GGA-PBEsol run on ScYAsTe [R3m, #160] finished: formation energy = -1.44 eV per atom
MACE-MPA-0 (machine-learned potential) run on TaTiMg [P4/nmm, #129] finished: elastic constant C44 = 55.75 GPa, Poisson's ratio (Hill average) = 0.329
r2SCAN0 run on Ti4Pb3SrO12 [Amm2, #38] finished: theoretical widest gap near the Fermi level = 4.224 eV, theoretical gap between filled and empty levels = 4.224 eV
evGW0@r2SCAN run on Ga3NP2 [Imm2, #44] finished: theoretical smallest direct gap = 1.389 eV
r2SCAN meta-GGA run on AuSc5Mg4 [P4/mmm, #123] finished: density of states within about 0.4 eV of the Fermi level = 0.911 states/eV per atom
DFT-LDA run on NbMo3 [Fm-3m] finished: density of states within about 0.2 eV of the Fermi level = 0.542 states/eV per atom, mean Fermi velocity = 6.721 10⁵ m/s
HSE06 hybrid DFT run on MnN [I4/mmm, #139], substitutional arsenic on the manganese site (AsMn), 1 of 16 replaced finished: density of states within about 0.4 eV of the Fermi level = 0.180 states/eV per atom, spin polarisation near the Fermi level = 17.58 %, net spin moment of the cell = 2.906 μB, largest spin moment on one atom = 4.210 μB
GGA-PBEsol run on AgPdLa2Ge2(11-20) surface [P-6m2, #187], 4.4 Å thick film finished: density of states within about 0.2 eV of the Fermi level = 1.148 states/eV per atom
GGA-PBEsol run on Ga7Te10 [R32, #155], substitutional platinum on the tellurium site (PtTe) (site 3 of 5), 1 of 20 replaced finished: theoretical widest gap near the Fermi level = 0.680 eV, theoretical gap between filled and empty levels = 0.680 eV
PET-MAD-S 1.6 (machine-learned potential) run on La6Pt4CuAuIn6 [P-62m] finished: shear modulus (Hill average) = 37.62 GPa, Young's modulus (Hill average) = 97.07 GPa, elastic constant C11 = 119.5 GPa, elastic constant C12 = 42.40 GPa, elastic constant C13 = 62.98 GPa, elastic constant C33 = 120.4 GPa
r2SCAN meta-GGA run on Ta5Ti [P21/m, #11], substitutional molybdenum on the titanium site (MoTi), 1 of 4 replaced finished: substitution energy = -0.57 eV
r2SCAN meta-GGA run on InGaF6 [R-3], (11-20) surface, 5.2 Å film finished: electron affinity = 5.56 eV
GGA-PBEsol run on K2C4N4IBr [C2/m] (remark: doubtful) finished: hole mass (harmonic mean over directions) = 1.756 m_e
r2SCAN meta-GGA run on GaInAuCa(010) surface [Cmc21, #36], 5.3 Å thick film finished: density of states within about 0.2 eV of the Fermi level = 0.623 states/eV per atom
r2SCAN+D3(BJ) run on Bi3Ba2SbO8 [Cm, #8] finished: hole mass (harmonic mean over directions) = 1.276 m_e, energy of mixing from BaBi2O4 and BaSb2O4 in the C2/m structure = 1.745 meV/atom
SG4 run on Cu2GeS3 [Imm2, #44] finished: density of states within about 0.2 eV of the Fermi level = 0.090 states/eV per atom